Computed values

rutile zinc fluoride by DFT-PBE (remark: doubtful) → hole mass (harmonic mean over directions) 3.362 m_e
tetragonal CaO6SrZr2 (P4/mmm) by SCAN (remark: doubtful) → hole mass (harmonic mean over directions) 1.279 m_e